According to r2SCAN shifted to the HSE06 gap, CaMg₂WO₆ in R3 has a RI (long-wavelength limit) of 1.97, a clamped-ion dielectric permittivity ε(∞) of 3.88, a RI at 589 nm of 2.02, a zero-frequency electronic birefringence Δn(0) of 0.027, a birefringence at 589 nm of 0.029 and an Abbe value of 29.